First-principles data

W(CO)6/α-quartz SiO2(0001), geminal silanol density 9.7 nm⁻² (intact molecule, surface coverage 0.70 nm^-2) was studied in RPBE-D3//r²SCAN+rVV10 (remark: the same calculation in r2SCAN+rVV10 missed its lab check), where its adsorption energy, negative when adsorption is favourable equals -0.49 eV.